DFT (PBEsol) run on V11Mn8Al5 in C2/m finished: volume = 12.3 Å³/atom
r2SCAN+U+rVV10 run on Cu2ZnSi4CO12F2 in P-1 finished: volume = 12.1 Å³/atom